BeMg3Te4 (P-43m); r2SCAN; mean electronic relative permittivity 5.434; long-wavelength refractive index (mean over directions) 2.331; birefringence (extraordinary less ordinary index) 0.000
MgPtPd2 (P4/mmm), +2% biaxial strain in the (001) plane, other dimensions held; HSE12s; calculated band gap 0.0 eV